According to r2SCAN+rVV10, AlZnAsTe [R3m] has a cell volume per atom of 25.2 Å³ per atom.
At the r²SCAN level, Li2TlGaS4 (lithium thallium gallium sulfide) [I-4] shows a cell volume per atom of 21.8 Å³ per atom.
At the r2SCAN+rVV10 level, lead bromochloride [P4/nmm] shows a cell volume per atom of 30.4 Å³ per atom.
According to r2SCAN+rVV10, half-Heusler PtTiSb has a cell volume per atom of 20.0 Å³ per atom.
At the r²SCAN level, KNaAu intermetallic [Fmmm] shows a cell volume per atom of 30.0 Å³ per atom.
At the r²SCAN level, Sr2MgO2F2 [I4/mmm] shows a cell volume per atom of 13.8 Å³ per atom.
At the LDA level, HgPbBi intermetallic [P3m1] shows a cell volume per atom of 27.1 Å³ per atom.
According to r2SCAN+rVV10, Nb5B8S2 [P-3m1] has a cell volume per atom of 11.1 Å³ per atom.